double perovskite NbInSr<sub>2</sub>O<sub>6</sub> [P2<sub>1</sub>/c]
functional: PET-MAD corrected by r²SCAN
average linear CTE (300–1200 K, MD with a DFT-corrected MLIP): 12.1 ppm/K
unsigned secant linear expansion coefficient α from 300 K to 1200 K: 12.1 ppm/K

Mg2B2O5 [P-1]
functional: PET-MAD corrected by r²SCAN
average linear CTE (300–1200 K, MD with a DFT-corrected MLIP): 13.2 ppm/K
unsigned secant linear expansion coefficient α from 300 K to 1200 K: 13.2 ppm/K
axial CTE anisotropy α<sub>max</sub> − α<sub>min</sub> (300–1200 K, MD with a DFT-corrected potential): 17.4 ppm/K

NdAsO4 [I41/amd], temperature: 1200
functional: PET-OMat corrected by r²SCAN
average linear CTE (300–1200 K, MD with a DFT-corrected MLIP): 6.0 ppm/K
axial CTE anisotropy α<sub>max</sub> − α<sub>min</sub> (300–1200 K, MD with a DFT-corrected potential): 3.8 ppm/K
unsigned secant linear expansion coefficient α from 300 K to 1200 K: 6.0 ppm/K

rhombohedral NeSi<sub>3</sub>O<sub>6</sub> [R-3m], temperature: 1200
functional: PET-MAD corrected by r²SCAN
average linear CTE (300–1200 K, MD with a DFT-corrected MLIP): 2.5 ppm/K
axial CTE anisotropy α<sub>max</sub> − α<sub>min</sub> (300–1200 K, MD with a DFT-corrected potential): 0.9 ppm/K
unsigned secant linear expansion coefficient α from 300 K to 1200 K: 2.5 ppm/K

monoclinic Tb<sub>2</sub>O<sub>3</sub> [C2/m]
functional: PET-OMat corrected by r²SCAN, by classical dynamics
average linear CTE (300–1200 K, MD with a DFT-corrected MLIP): 11.1 ppm/K

monoclinic NbCuO<sub>3</sub> [C2/m], temperature: 1200
functional: PET-MAD corrected by r²SCAN
average linear CTE (300–1200 K, MD with a DFT-corrected MLIP): 4.8 ppm/K
unsigned secant linear expansion coefficient α from 300 K to 1200 K: 4.8 ppm/K